compound & space group & theory & magnetization M [μB per atom] \\
\hline
monoclinic MoTa$_{2}$S$_{6}$ & Cm, #8 & r2SCAN+rVV10 & 0.00 \\